DFT (r2SCAN) predicts that Y2NiCuC (P4/mmm, #123) has a formation energy per atom of -0.37 eV atom⁻¹.
DFT (PBEsol) gives M-type LuTaO4 a formation energy per atom of -3.29 eV atom⁻¹.
DFT (PBEsol) gives RhPdZnAl (P4mm, #99) a formation energy per atom of -0.79 eV atom⁻¹.
DFT (r2SCAN) predicts that ordered Zn0.5Hg1.5WO4 (P1, #1) has a formation energy per atom of -1.61 eV atom⁻¹.